Calculated properties

Task: estimate the r2SCAN result for a pair made of Mg replacing Si and C replacing Si in α-quartz SiO₂ (most stable geometry for each charge state) (remark: the supercell may bias an open shell's anisotropy; not checked against measurements).
Answer: minimum principal component of the elastic dipole tensor, charge state -1, Fermi level at the valence band maximum (positive for expansion) -2.9 eV, middle eigenvalue of the elastic dipole tensor, charge state -1, E_F at the valence band maximum (positive for lattice expansion) 2.8 eV and largest principal value of the elastic dipole tensor in charge state -1 with the Fermi level at the VBM (positive for lattice expansion) 8.7 eV

Task: estimate the r2SCAN result for Ti replacing In in InP (charge +1, atom: In with 4 P at 2.55 to 2.61 Å, 4.2 Å from the defect).
Answer: net Bader charge on In in the ground state 0.83 e and shift in the QTAIM atomic charge of In from its value in the defect-free crystal 0.01 e

Task: estimate the LAK on r2SCAN geometries result for an O atom (bonded to 1 In, 1 Ga and 1 Zn; 2.90 Å from the defect) at an O vacancy holding two H (charge 0; as two H on metals; the missing O was bonded to 1 In, 1 Ga and 1 Zn; nearest metals Ga at 1.7 Å, Zn at 2.0 Å, In at 2.6 Å, Zn at 3.0 Å and In at 3.6 Å) in InGaZnO₄ (amorphous, low density, 5.24 g/cm³) (remark: such values missed their lab check; a learned potential made the glass; includes a lasting rearrangement of the glass).
Answer: ¹⁷O NMR quadrupolar coupling parameter C_Q 4.95 MHz

Q: What does HSE06 give for a pair made of H at an interstitial site and B replacing Si in hafnon (HfSiO₄) (charge +1, spin 1/2, about C1 symmetry, nucleus: O with 1 B at 1.42 Å and 2 Hf at 2.15 to 2.22 Å, 2.49 Å from the atom with the most spin)?
A: The isotropic hyperfine parameter a for ¹⁷O is -4.06 MHz, the anisotropic part b of the ¹⁷O hyperfine interaction (A∥ = a_iso + 2b) is -7.21 MHz, the electric quadrupole interaction constant eQV_zz/h of O-17 is -4.10 MHz, the η_EFG is 0.63, the spin-up minus spin-down electron count in the atom's Voronoi cell is 0.039 electrons and the l = 0 projected spin population in the atom's PAW sphere is 0.001 electrons.